Crystal & Symmetry & Case & Functional & Remark & Result \\
\hline
HfSiO$_4$ & F$\bar{4}$3m, cubic & (110)-oriented surface, slab thickness = 11.7 Å & GGA-PBE & - & mean distance to the nearest neighbour 1.679 Å; distance between the film's outermost nuclei 11.09 Å; shortest distance between two atoms 1.553 Å \\
GeSb$_2$SeTe$_3$ & R3m, rhombohedral & - & DFT-LDA & doubtful: the gap is so narrow that the bands may be inverted & mean electron effective mass 0.14 electron masses \\